a (112)-oriented Ca₂SnS₄ surface in Cmcm was studied in r2SCAN+rVV10, where its surface energy γ equals 0.4 J/m2.
Within r2SCAN, the (10-1) surface of Ba3BiO6 in P21/c is found to have a surface energy γ of 0.3 J/m2.
The (211) face of cobaltous bromide (CoBr₂) in Pnnm was studied in r2SCAN+rVV10, where its surface energy γ equals 0.3 J/m2.
a (113)-oriented Ni₄PdPt surface in Pmm2 was studied in r2SCAN, where its surface energy γ equals 1.8 J/m2.
Within r2SCAN, a (100)-oriented Cs₄AuInSn₃ surface in P1 is found to have a surface energy γ of 0.1 J/m2.
The (310) surface of CuN3 in I41/amd was studied in r2SCAN+rVV10 (remark: perhaps lowered by a distortion), where its surface energy γ equals 0.2 J/m2.
a (103̄)-oriented IrMoO₆ surface in P2₁/c was studied in r2SCAN, where its surface energy γ equals 0.6 J/m2.
The (101) surface of Be2Sn2As3P in C2 was studied in r2SCAN+rVV10, where its surface energy γ equals 1.0 J/m2.
The (111) surface of Pt2Al3Si in Pn-3m was studied in r2SCAN, where its surface energy γ equals 1.3 J/m2.
a (001)-oriented Ta₅Mo₂C₅ surface in I4/mmm was studied in r2SCAN, where its surface energy γ equals 1.8 J/m2.
The (11-23) surface of ZrTiMn3Si in P63mc was studied in r2SCAN, where its surface energy γ equals 2.2 J/m2.
Within r2SCAN, the (10-11) surface of Zr6Ta2NbC2N7 in R-3m is found to have a surface energy γ of 2.2 J/m2.
Within r2SCAN+rVV10, a (101̄4)-oriented Ge₆AsTe₆Br₃ surface in R3m (remark: may be polar) is found to have a surface energy γ of 0.2 J/m2.
Within r2SCAN, a (101̄)-oriented Pb₂ScRuO₆ surface in C2/m is found to have a surface energy γ of 1.0 J/m2.
a (210)-oriented Ba₂₁Bi₈Br₁₈ surface in Fm3̄m was studied in r2SCAN (remark: may be polar), where its surface energy γ equals 0.3 J/m2.
Within PBEsol, a (111)-oriented TiCrMnC surface in P4/nmm is found to have a surface energy γ of 2.7 J/m2.